compound	case	method	remark	mean internuclear distance r of the bonds taking part in the stretch [Å]
α-cristobalite SiO2(101) with 4.9 single silanols per nm²	band of the Si-O stretch of OH bonded to Si (mixed with the motion of the slab's own bonds; the higher in wavenumber of 2 such; one mode per cell) at the reacting site after the step Ge-O-H* + HfCl4 → Ge-O-HfCl3* + HCl (earlier: GeCl4 binds at O-H and loses Cl as HCl, then H2O replaces the grafted group's Cl with OH, releasing HCl (three times)), 1.6 nm² cell	DFT (PBEsol)	the product may have lower forms	1.620